Mg2NiGa3 (space group Pmm2), on the lattice of Mg2PdGa3 by DFT-r2SCAN -> avg. NN distance rNN 2.572 Å, average of the 11 shortest interatomic distances from the Ni site 2.807 Å
CsLiGeF6 (space group P312), on the lattice of RbLiGeF6 by DFT-r2SCAN -> avg. NN distance rNN 1.936 Å, average of the 6 shortest interatomic distances from the Cs site 2.816 Å